Rh2Si [Pnma], off-center O on Rh's site, the 4c Rh site whose nearest neighbor is Si at 2.47 Å by RPBE + defect scattering theory (remark: not checked against measurements; another form has nearly the same energy) => Tr(Δρ<sub>0</sub>)/(3c) (c → 0) 45.9 μΩ cm per at.%
a free-standing (101) film of 8 cation layers cut from polar orthorhombic (Pca21) Hf0.5Zr0.5O2, polar axis c, Hf and Zr in alternate planes, with 3 × (O replaced by NH) on each face per 37 Å² cell by r2SCAN+rVV10 (remark: not checked against measurements; it may have no barrier to the lower form; only metastable) => ⟨M–O⟩ bond length of 3-coordinated O at the positive polar (P⁺) termination 2.09 angstrom, mean Bader charge of 3-coordinate oxygen at the positively polarised face -1.32 e
Mo(110)-(2×1) with 0.5 ML of O in threefold hollow sites, surface O atom (bonded to 3 Mo, and to Zr of the adsorbate; 0.1 Å above the adsorbate-free surface's top heavy atom; one of 2 alike) beside intact adsorbed Zr(NMe2)4, surface concentration Γ = 0.89 nm⁻² by PBEsol ΔSCF on r2SCAN+rVV10 geometries (remark: its lab check passed, but had no case like this; partly dissociated, with a bond stretched by over 18%) => O 1s core-electron binding energy (CEBE) from E<sub>F</sub> on a scale anchored to one measured line 530.95 eV
reaction RuH2(PF3)4(g) + Al(CH3)3(g) + 1/2 H2(g) → RuAl(s) + 4 PF3(g) + 3 CH4(g) by RPBE//rev-vdW-DF2 (remark: this method missed its lab check, putting depositions too far uphill) => ΔE<sub>elec</sub> of reaction -1.71 eV, reaction Gibbs energy at 200 °C with all gaseous species at partial pressures of 1 bar -4.61 eV, reaction Gibbs energy at 300 °C with all gaseous species at partial pressures of 1 bar -5.20 eV, reaction Gibbs energy at 400 °C with all gaseous species at partial pressures of 1 bar -5.78 eV
amorphous In-Ga-Zn oxide (In:Ga:Zn = 2:1:1), O atom (bonded to 3 In and 1 Zn; 3.67 Å from the defect) at interstitial H (charge +1; as a hydroxyl; nearest metals Zn at 2.5 Å, Ga at 2.5 Å, In at 2.6 Å, Ga at 2.7 Å and In at 2.8 Å) by HSE06 on r2SCAN geometries (remark: such values missed their lab check; a learned potential made the glass) => C_Q(¹⁷O) -1.95 MHz
perovskite (SrTiO<sub>3</sub>)_4 containing 1 Sr-site La and 1 Ti-site Al, most stable configuration found, (110)-oriented film, 0% in-plane biaxial strain, P1 symmetry by DFT-PBEsol (remark: not checked against measurements; for one orientation of the dopants) => energy of the strained cell relative to the stress-free cell 1.9 meV per formula unit, average biaxial stress (+ tensile, − compressive) -0.7 GPa
Au [Fm-3m], suspended (111)-oriented film, 0.71 nm in thickness,, 3-layer slab by PBEsol on rescaled r2SCAN geometries (remark: not checked against measurements) => energy per atom relative to the bulk crystal at 0 K 0.298 eV per atom, surface excess energy based on nominal area at 0 K 0.99 J m⁻²
m-HfO<sub>2</sub> (010) slab in vacuum (P21/c, 2 cation layers), clean surface by r2SCAN+rVV10 (remark: not checked against measurements; it may have no barrier to the lower form; only metastable) => magnitude of the in-plane cation–anion polar displacement at the film center 0.162 angstrom, magnitude of the out-of-plane cation off-centering relative to the anions at the slab center 0.000 angstrom
H<sub>2</sub>O* → OH* + H* on the Sc/Si-terminated ScSi(010) surface (lattice constants c < a < b) by harmonic transition-state theory on optB88-vdW//rev-vdW-DF2 (remark: the same calculation in rev-vdW-DF2 missed its lab check on barriers) => log10 k<sub>fwd</sub> (s⁻¹) at 200 °C 8.9, log10 k<sub>fwd</sub> (s⁻¹) at 300 °C 9.6, log10 k<sub>fwd</sub> (s⁻¹) at 400 °C 10.0, log10 of the backward rate constant in site⁻¹ s⁻¹ at 300 °C and unit coverages -3.3, log10 of the reactive sticking probability at 300 °C 0.0
OH-terminated amorphous SiO<sub>2</sub> (4.1 OH nm⁻²), reaction C5H9O2* + H* → tBuCOOH at a full inhibitor layer of pivalic acid (bound by tBuCOOH + OH* → C5H9O2* + H2O; 2.8 per nm²), 1.45 nm² supercell by rev-vdW-DF2//r2SCAN+rVV10 (remark: r2SCAN+rVV10 missed its lab check on layers' densities and losses; an approximate top, which may be no true saddle; an unconfirmed saddle; one patch of a glass that a learned potential made; the saddle covers only part of the step; the slab has a lower form) => reaction barrier 1.05 eV
gas-phase dissociation CrO2H(OiPr) → CrO2H + OiPr by ωB97M-V//ωB97X-D3(BJ) (remark: not checked against measurements; the double hybrid and the other functionals disagree) => bond strength (BDE, 0 K) 3.52 eV
polar orthorhombic ZrO<sub>2</sub> with Ce substituting for 6.25% of the cations, fully relaxed Zr<sub>30</sub>Ce<sub>2</sub>O<sub>64</sub> supercell, one special quasi-random structure by HSE06 on r2SCAN+rVV10 geometries (remark: not checked against measurements) => calculated band gap E<sub>g</sub> (counting any defect levels) 3.99 eV
Mg-substituted ZnO in the layered hexagonal phase, kept flat, with Mg at 66.7% cation-site occupancy, in-plane lattice fixed to that of wurtzite (0001) at -1% biaxial strain, one Mg<sub>32</sub>Zn<sub>16</sub>O<sub>48</sub> special quasirandom structure by DFT-PBEsol (remark: not checked against measurements) => ΔE vs. wurtzite film 195.5 meV per formula unit
gas-phase dissociative ionization e⁻ + SbEt → Sb + C2H5⁺ + 2 e⁻ by ωB97M-V//ωB97X-D3(BJ) (remark: not checked against measurements) => thermochemical threshold at 0 K 9.94 eV
tetragonal SnO, interstitial Pd atom, atoms exchanged with reservoirs of the pure elements by r2SCAN+rVV10 with HSE06 band edges (remark: an unsure finite-size correction; a lower state may be missing; not checked against measurements) => formation energy (E<sub>F</sub> = E<sub>g</sub>/2) 1.36 eV, stable charge state q at midgap E<sub>F</sub> 0.00 e
removal of one neutral NCO fragment from the free Ga(NCO)<sub>3</sub>⁻ ion to leave Ga(NCO)<sub>2</sub>⁻ by ωB97M-V//ωB97X-D3(BJ) (remark: not checked against measurements) => 0 K dissociation energy 3.07 eV
the aqueous cleavage of the Si-O bond of Si(NH2)(OH)2-OSiH3 (a cluster model of silicon oxynitride) by H3PO4, 3 further explicit waters, etchant at 1 mol/L, associative path by r2SCAN-D4/SMD//B3LYP-D4 (remark: this method missed its lab check; the change with temperature is unreliable; probably overstates the barrier, as another protonated group would leave first) => log10 of the Eyring rate constant per bond (s⁻¹) at 80 °C and 1 M etchant 3.2, log10 of the Eyring rate constant per bond (s⁻¹) at 160 °C and 1 M etchant 5.0
non-crystalline HfSiO<sub>4</sub>, one N2 molecule, most stable location in one simulation box, center-to-nearest-atom distance in undisturbed glass: 2.97 Å, shortest contact: N···Hf 2.65 Å by r2SCAN on r2SCAN+rVV10 geometries (remark: not checked against measurements; a learned potential made the glass) => binding energy of the dissolved species in the host (free gas as zero, negative if bound) -0.12 eV
cyclo[CCCH<sub>2</sub>CH<sub>2</sub>CHCHCHCH<sub>2</sub>](ads) + O(ads) → cyclo[CCCH<sub>2</sub>CH<sub>2</sub>CCHCHCH<sub>2</sub>](ads) + OH(ads) on Rh(211) by RPBE//rev-vdW-DF2 (remark: not checked against measurements) => energy change of the surface reaction, each species adsorbed on its own 0.52 eV
V_O near the a-HfO<sub>2</sub>/a-InGa<sub>3</sub>Zn<sub>2</sub>O<sub>8</sub> interface, interface 1, depth 0.7 Å into a-InGa<sub>3</sub>Zn<sub>2</sub>O<sub>8</sub>, CN(Ga) = 1, CN(Hf) = 1, CN(Zn) = 1 by DFT-HSE06 (remark: one site in one model; one charge is only metastable; the glass itself may hold the carrier; a nearby site is lower; a lower state of another sort isn't counted; not converged with the cell's size; a lower structure may be missing; this method missed its lab check; includes rebonding) => mass-weighted distortion ΔQ (+2/0) 23.8 amu^½ Å
Nb<sub>4</sub>N<sub>5</sub> [I4/m], r2SCAN lattice parameters and atomic positions by LAK => ballistic conductance per unit area across the (001) plane 0.754 ×10¹⁵ S/m², ballistic conductance per unit area across the (100) plane 0.250 ×10¹⁵ S/m², ballistic conductance per unit area across the (110) plane 0.265 ×10¹⁵ S/m², ballistic conductance per unit area across the (101) plane 0.686 ×10¹⁵ S/m², ballistic conductance per unit area across the (111) plane 0.636 ×10¹⁵ S/m²
hcp Ru [P63/mmc], r2SCAN structure by PBEsol + Boltzmann transport with a constant mean free path (remark: the same calculation in r2SCAN missed its lab check) => ordinary Hall coefficient R<sub>0</sub> at 295 K in a weak field parallel to a (negative for electron-like carriers) 0.352 ×10⁻¹⁰ m³/C, low-field ordinary Hall coefficient R<sub>H</sub> at 295 K for B ∥ c 0.046 ×10⁻¹⁰ m³/C, direction-averaged ordinary low-field Hall coefficient R<sub>H</sub> at 295 K (negative for electrons) 0.250 ×10⁻¹⁰ m³/C
tantalum–gold neutral-atom pair in isolation, lowest-lying state found, unrestricted orbitals by scalar-relativistic PBE0 (remark: unlike r2SCAN's) => net number of unpaired spins at a separation of 1.8 Å 2
bare (111) face of copper, reaction [C5H4N]* + Hf(OtBu)4 → OtBu* + [C5H4N]Hf(OtBu)3* (Hf(OtBu)4 = tetrakis(tert-butoxo)hafnium) at a full inhibitor layer of pyridine (bound by pyridine → C5H4N* + ½ H2; 4.7 per nm²), less one molecule per cell,, 1.48 nm² supercell by rev-vdW-DF2//r2SCAN+rVV10 (remark: not checked against measurements; a surface atom is drawn up, over an unknown barrier; from a constrained structure, not a true saddle) => ΔE‡ relative to the separated reactants 2.39 eV, energy barrier with respect to the adsorbed state 3.18 eV